Computed values

## Y3Ga3In2N8 (P2/m)
LAK results
remark: doubtful
hole effective mass mh* harmonically averaged over directions: 1.084 m_0

## CuInSTe (R3m, no. 160)
DFT-PBEsol results
elastic stiffness constant C33: 96.39 GPa
elastic stiffness constant C44: 17.59 GPa
Poisson's ratio (Voigt–Reuss–Hill average): 0.382
polycrystalline longitudinal elastic wave velocity vl: 3.798 km s⁻¹
isotropic aggregate VS: 1.661 km s⁻¹
Debye temperature from elastic wave velocities: 190.0 K

## MnGe2 (I4/mcm, no. 140)
DFT-PBEsol results
net spin moment: 0.45 μB/atom

## MgAg2GeTe4 (C2, no. 5)
DFT-PBEsol results
computed VBM–CBM gap: 0.21 eV